r2SCAN+rVV10 run on bare Ru(0001), reaction HfCp(NMe2)3 → C11H22HfN3* + H* (by C-H scission; HfCp(NMe2)3 = (cyclopentadienyl)tris(dimethylamido)hafnium) at a full inhibitor layer of 1,3-dimethylimidazol-2-ylidene (bound by IMe → C5H7N2* + ½ H2; 3.8 per nm²), less one molecule per cell,, 1.57 nm² cell (remark: not checked against measurements) finished: energy of the transition state with respect to the separated reactants = 0.41 eV, activation barrier from the adsorbed state = 1.57 eV, ΔETS, inhibited minus uninhibited surface, each at its best site = 3.47 eV
r2SCAN+rVV10 run on a-SiO2, reaction Si-O + NH3 → Si-NH2 + H-O of one molecule with one Si-O bond, for one representative 1.63 Å Si–O bond, attacked Si coordinated by 4 O, leaving O by 2 Si, Si–O–Si angle 126° (remark: barely checked against measurements; a learned potential made the glass; probably about 0.2 eV too low, to judge by coupled cluster on molecules) finished: energy of the activated complex relative to the free gas and the bare glass = 1.68 eV
rev-vdW-DF2//r2SCAN+rVV10 run on amorphous Si3N4 with 4.3 NH2 and 4.3 NH per nm², carrying the product of Mo(C6H6)2 → Mo(C6H6)* + C6H6, reaction Mo(C6H6)* + H2 → MoH(C6H6)* + H* (with that H on an atom that held the fragment, with further changes of bonds), A = 1.16 nm² per cell (remark: not checked against measurements; a lower path may exist; its edge-sharing tetrahedra may be unusually reactive; one patch of a glass that a learned potential made; the precursor's own reaction is doubtful; the slab has a lower form) finished: energy of the transition state with respect to the separated reactants = 1.20 eV
r2SCAN+rVV10 run on bare W(110), reaction [C4H9N]H* + HfCl4 → [C4H9N]HfCl3* + HCl at a full inhibitor layer of butylamine (bound by BuNH2 → C4H10N* + ½ H2; 6.1 per nm²), less one molecule per cell,, 1.48 nm² cell (remark: not checked against measurements; from a constrained structure, not a true saddle; the top may be a constrained point on the way into the layer) finished: energy of the transition state with respect to the separated reactants = 1.54 eV
ωB97M-V//r2SCAN+rVV10 run on non-crystalline Al2O3 with 7.2 surface OH groups per square nanometer, reaction O-H* + MoO2Cl2 → O-MoO2Cl* + HCl at a full inhibitor layer of ethanethiol (bound by EtSH + OH* → C2H5S* + H2O; 4.5 per nm²), less one molecule per cell,, A = 1.11 nm² per cell (remark: not checked against measurements; one patch of a glass that a learned potential made; the slab has a lower form) finished: energy of the transition state with respect to the separated reactants = -0.45 eV, activation barrier from the adsorbed state = 0.71 eV, adsorbed-product state energy with respect to the isolated reactants = -0.80 eV, ΔE, separated reactants → separated products = -0.56 eV
r2SCAN+rVV10 run on bare Cu(111), reaction [C6H6N]* + Hf(OiPr)4 → OiPr* + [C6H6N]Hf(OiPr)3 (Hf(OiPr)4 = tetraisopropoxohafnium) at a full inhibitor layer of aniline (bound by aniline → C6H6N* + ½ H2; 5.4 per nm²), less one molecule per cell,, 1.48 nm² cell (remark: not checked against measurements; a surface atom is drawn up, over an unknown barrier; an inhibitor lifts off the surface, over an unknown barrier; from a constrained structure, not a true saddle) finished: energy of the transition state with respect to the separated reactants = 2.20 eV, activation barrier from the adsorbed state = 3.07 eV
r2SCAN+rVV10 run on bare TiN(100), reaction Ru(PhEt)(Et-chd) → Ru(PhEt)* + Et-chd* (Ru(PhEt)(Et-chd) = (1-ethyl-1,4-cyclohexadiene)(ethylbenzene)ruthenium) at a full inhibitor layer of butanal (bound by butanal → C4H7O* + ½ H2; 5.6 per nm²), 1.78 nm² cell (remark: not checked against measurements; from a constrained structure, not a true saddle; its electronic state is in doubt) finished: energy of the transition state with respect to the separated reactants = 5.09 eV, activation barrier from the adsorbed state = 5.69 eV, ΔETS, inhibited minus uninhibited surface, each at its best site = 4.98 eV
rev-vdW-DF2//r2SCAN+rVV10 run on non-crystalline HfO2 with 6.7 surface OH groups per square nanometer, reaction Ru(tmm)(CO)3 → Ru(tmm)(CO)2* + CO (Ru(tmm)(CO)3 = tricarbonyl(trimethylenemethane)ruthenium) at a full inhibitor layer of acetic acid (bound by AcOH + OH* → C2H3O2* + H2O; 6.7 per nm²), A = 1.19 nm² per cell (remark: not checked against measurements; a structure isn't fully relaxed; a surface atom is drawn up, over an unknown barrier; from a constrained structure, not a true saddle; one patch of a glass that a learned potential made; other bonds change too) finished: energy of the transition state with respect to the separated reactants = 3.91 eV, activation barrier from the adsorbed state = 4.47 eV, ΔETS, inhibited minus uninhibited surface, each at its best site = 3.02 eV